Computed values

TmCoP (space group Pnma, No. 62)
functional: PBE
a-axis lattice constant: 6.535 Å
b-axis length: 3.903 Å
c-axis lattice parameter: 7.210 Å

ordered In0.5Ga0.5Sb (space group P3m1, No. 156)
functional: PBEsol
a-axis lattice constant: 4.452 Å
c-axis lattice parameter: 7.358 Å
theoretical density: 5.628 g/cm^3
mean nearest-neighbor separation: 2.698 Å

Ge3SSe2 (space group Immm, No. 71)
functional: PBE
a-axis lattice constant: 3.950 Å
b-axis length: 5.596 Å
c-axis lattice parameter: 11.85 Å
theoretical density: 5.171 g/cm^3
mean nearest-neighbor separation: 2.768 Å

ordered Cd0.5Hg0.5S (space group P-4m2, No. 115), -0.75% biaxial strain in the (001) plane
functional: PBEsol
a-axis lattice constant: 4.120 Å
c-axis lattice parameter: 5.906 Å
theoretical density: 6.247 g/cm^3
mean nearest-neighbor separation: 2.529 Å
shortest Cd nearest-neighbour distance: 2.524 Å
longest center-to-vertex distance in the Cd coordination polyhedron: 2.524 Å

ordered NiSi0.25Ge0.75 (space group Cm, No. 8), -2.4% uniaxial strain along [100]
functional: PBEsol
a-axis lattice constant: 11.28 Å
b-axis length: 3.746 Å
c-axis lattice parameter: 4.899 Å
theoretical density: 7.856 g/cm^3
mean nearest-neighbor separation: 2.373 Å
shortest Si nearest-neighbour distance: 2.327 Å

Ti2Al3C4 (space group P63/mmc), -0.5% biaxial strain in the (11-20) plane
functional: PBE
a-axis lattice constant: 3.245 Å
c-axis lattice parameter: 21.23 Å
theoretical density: 3.840 g/cm^3
mean nearest-neighbor separation: 2.041 Å
shortest Al nearest-neighbour distance: 1.877 Å
longest center-to-vertex distance in the Al coordination polyhedron: 2.035 Å

K2AgFeF6 (space group Fm-3m), +1% uniaxial strain along [111]
functional: PBE
remark: not the ground state
a-axis lattice constant: 8.736 Å
theoretical density: 3.546 g/cm^3
mean nearest-neighbor separation: 2.234 Å
shortest Ag nearest-neighbour distance: 2.398 Å
longest center-to-vertex distance in the Ag coordination polyhedron: 2.398 Å
average transverse strain: -0.517 %

Ti3Ir3GeSi2 (space group P-6, No. 174), +1% biaxial strain in the (0001) plane
functional: PBEsol
a-axis lattice constant: 6.392 Å
c-axis lattice parameter: 3.725 Å
theoretical density: 10.70 g/cm^3
mean nearest-neighbor separation: 2.500 Å
shortest Si nearest-neighbour distance: 2.413 Å
longest center-to-vertex distance in the Si coordination polyhedron: 2.681 Å

Ba2NbTiO6 (space group P4/mmm), -2% biaxial strain in the (110) plane
functional: PBEsol
a-axis lattice constant: 4.026 Å
c-axis lattice parameter: 7.905 Å
theoretical density: 6.631 g/cm^3
mean nearest-neighbor separation: 2.148 Å
shortest Ti nearest-neighbour distance: 1.967 Å
longest center-to-vertex distance in the Ti coordination polyhedron: 2.013 Å

Pb2SeSO6 (space group Pm), +1% biaxial strain in the (010) plane
functional: PBEsol
a-axis lattice constant: 4.546 Å
b-axis length: 5.370 Å
c-axis lattice parameter: 6.504 Å
theoretical density: 6.777 g/cm^3
mean nearest-neighbor separation: 1.811 Å
shortest Pb nearest-neighbour distance: 2.519 Å

Cr3Rh2Sn2 (space group P6_3/mmc, No. 194)
functional: PBE
a-axis lattice constant: 4.367 Å
c-axis lattice parameter: 14.70 Å

ordered Al0.5Ga1.5O3 (space group Cm, No. 8), +1% uniaxial strain along [001]
functional: PBE
a-axis lattice constant: 12.25 Å
b-axis length: 3.041 Å
c-axis lattice parameter: 5.897 Å
theoretical density: 5.184 g/cm^3
mean nearest-neighbor separation: 1.880 Å
shortest Ga nearest-neighbour distance: 1.857 Å